Calculated properties

1. N on O's site in amorphous InGaZnO4 of low density (5.24 g/cm³), at an O site originally bonded to Ga at 1.87 Å, In at 2.11 Å, In at 2.15 Å: DFT (r2SCAN) (remark: a learned potential made the glass; not checked against measurements, and a related check on crystals missed; a single hole may be bound too weakly; one site in one model) transition level ε(0/1+) measured down from the CBM 0.93 eV, transition level ε(1−/0) measured down from the CBM 0.98 eV, transition level ε(0/1+) measured from the VBM 0.48 eV, transition level ε(1−/0) measured from the VBM 0.42 eV